DFT results

Q: What does r²SCAN give for ThPtCd [#189]?
A: The crystal density is 12.98 g/cm3, the energy above the convex hull of competing phases is 8 meV per atom, the cohesive energy per atom is 5.14 eV per atom and the DOS at the Fermi level is 0.68 per eV per atom.

Q: What does strained cells' stresses (r2SCAN) give for Li2MgH4 [Cmmm] (temperature: 600, bands: hse06, carriers: holes, doping: 21)?
A: The longitudinal modulus M passed to AMSET is 63 GPa.

Q: What does PBE give for Ni2PtSi [#140]?
A: The heat of formation is -0.5 eV per atom.

Task: estimate the r²SCAN result for K2Ti(BO3)2 [#166].
Answer: electron density-of-states effective mass 1.78 m_e, minimum directional electron effective mass 1.36 m_e, largest principal value of the conduction-band effective mass tensor 3.85 m_e, vertical energy gap from the conduction band edge to the next band up 0.55 eV, hole DOS mass 2.85 m_e and lowest hole effective mass in any crystal direction 1.12 m_e

Task: estimate the r²SCAN result for KTlCl2 [#225].
Answer: ε∞ (r2SCAN) 3.62

Task: estimate the r²SCAN result for Mg2ScS3 [C2/m].
Answer: mean atomic volume 18 Å³/atom

Task: estimate the DD-r2SCANH with spin-orbit coupling result for BI3 [P63/m].
Answer: computed band-gap energy 4.4 eV

Task: estimate the r²SCAN result for SrPdGa3 [Cmcm].
Answer: net magnetic moment μ 0.0 μB/atom

Task: estimate the at 0 K, the Pockels tensor result for Y2Ti3O9 [#165].
Answer: largest clamped electro-optic coefficient 0.00 pm/V, maximum clamped EO figure of merit n³r/εr (εr in the field direction) 0.00 pm/V and clamped (n³r)_max 0.0 pm/V

Q: What does Boltzmann equation in PET-MAD, on a structure that the potential relaxed and DFT didn't give for Ga3AsS3 [#25] (temperature: 300)?
A: The coherence fraction κC/κL at room temperature (MLIP, BTE) is 1 %, the relative weight of the four-phonon channel in the scattering of phonons that carry heat, from MLIP-based Boltzmann transport at room temperature is 11 % and the Λ50 at room temperature (phonon BTE, MLIP) is 96.0 nm.

Q: What does PBE, for the best-conducting or the mean polarisation give for SrBiI [#129] (wavelength: 633, thickness: 10)?
A: The Epl of the lowest plasmon mode (best-conducting or average polarization) is 2.33 eV.

Task: estimate the r²SCAN result for ordered BaMg1.5Cd0.5 [#166].
Answer: room-temperature resistivity 86 μΩ-cm

Task: estimate the HSE06 result for (ClO2)PF6 [#35].
Answer: computed minimum direct energy gap 3.81 eV

Q: What does HSE06+D3 give for PbHgS2 [#156]?
A: The computed minimum direct energy gap is 1.38 eV, the crystal density is 7.66 g/cm3 and the energy above the convex hull of competing phases is 51 meV per atom.

Task: estimate the HSE06 result for KNbO2F2 [#36].
Answer: computed band-gap energy 3.8 eV

Q: What does r²SCAN give for RuSiP [P21/c]?
A: The heat of formation is -0.4 eV per atom.

Q: What does r²SCAN give for ordered Na0.5Li0.5I [#31]?
A: The mean atomic volume is 37 Å³/atom.

Task: estimate the r2SCAN+rVV10 result for Rb6HgS4 [#186].
Answer: lowest optical phonon frequency at Γ 42 cm^-1, frequency of the highest optical mode at the Γ point (LO–TO splitting included) 250 cm^-1 and average frequency of the IR-active modes 132 cm^-1

Q: What does r2SCAN with independent particles and HSE06's gap, where absorption reaches 1 per μm give for Hg6(PF6)Te4F3 [#87]?
A: The photon energy at which the absorption coefficient reaches 1 μm⁻¹ is 3.31 eV.

Task: estimate the r2SCAN+rVV10 result for Ba2AsCl [#166].
Answer: mean atomic volume 36 Å³/atom

Task: estimate the rev-vdW-DF2 result for ThSe2 [Pnma].
Answer: heat of formation -1.8 eV per atom

Q: What does vdW-DF-cx give for LiAuS [Cmcm]?
A: The net magnetic moment μ is 0.0 μB/atom.

Q: What does r²SCAN give for Ba4GeTe2 [#63]?
A: The mean atomic volume is 46 Å³/atom.

Q: What does r²SCAN give for YbAuHg [#189]?
A: The net magnetic moment μ is 0.0 μB/atom.

Task: estimate the r2SCAN+rVV10 result for NaNbN2 [#62].
Answer: net magnetic moment μ 0.0 μB/atom

Task: estimate the r2SCAN+rVV10 with independent particles and HSE06's gap, at long wavelengths result for Sn2(BO3)Br [#150] (gap: HSE06, wavelength: 589, thickness: 500).
Answer: independent-particle refractive index in the long-wavelength limit 2.16 and long-wavelength birefringence in the independent-particle approximation 0.079

Task: estimate the PBEsol result for Ti4N5 [I4/m].
Answer: crystal density 4.84 g/cm3 and DOS at the Fermi level 0.21 per eV per atom

Q: What does HSE06 give for PbI2 [P42/nmc]?
A: The computed band-gap energy is 2.3 eV.
As measured, PbI2 (P-3m1) has a band gap of 2.4 eV.

Task: estimate the the learned potential PET-MAD (on structures that it relaxed and DFT didn't) result for In2NbMoS4 [#25] (ion: In, by: vacancy).
Answer: activation energy for indium migration by the vacancy mechanism along the most favourable path, from a machine-learned interatomic potential 0.03 eV

Q: What does r²SCAN give for BaPt2Cd2 [I4/mmm]?
A: The room-temperature resistivity is 18 μΩ-cm.

Q: What does r²SCAN give for Sr2YVO6 [#14]?
A: The heat of formation is -3.2 eV per atom.

Q: What does r²SCAN give for TlVO2(SeO3) [#33]?
A: The energy above the convex hull of competing phases is -17 meV per atom.